Cr3CoIr12 in P4/mmm was studied in r2SCAN, where its net magnetic moment equals 0.1 μB/atom.

Within r2SCAN, V2Mo2Cr in Cmcm is found to have a nearest neighbours (V–Mo) of 2.58 Å and a nearest neighbours (Mo–Cr) of 2.59 Å.

NaAgNpBr6 in P-31c was studied in r2SCAN+U, where its mean Bader charge (Na) equals 0.88 e, its mean Bader charge (Ag) equals 0.60 e, its mean Bader charge (Np) equals 2.17 e and its mean Bader charge (Br) equals -0.61 e.

Within r2SCAN, Mg6Sb2N in Fm-3m is found to have a formation energy of -0.5 eV/atom.

Within r2SCAN, MgAu4Al3 in I4/mmm is found to have a permittivity at 633 nm (ε1) of -28 and a permittivity at 633 nm (ε2) of 22.

Within r2SCAN, BSCCO-2212 (Sr2CaBi2Cu2O8) in Ccc2 is found to have a mean spins with what they induce (Cu) of 0.56 μB.

InGa3O6 in Cm was studied in r2SCAN, where its mean electron effective mass equals 0.26 m_e.

Within r2SCAN+U+rVV10 shifted to the HSE06 gap, CsRbCoCl4 in P21/m is found to have an onset of direct absorption at 1 per μm of 4.71 eV, a theoretical onset above band gap of 0.04 eV, an onset of direct absorption at 10 per μm of 4.89 eV, a direct absorption at 589 nm of 0.00 per μm and an efficiency of an ideal solar cell 0.5 μm thick by direct absorption of 0.0 %.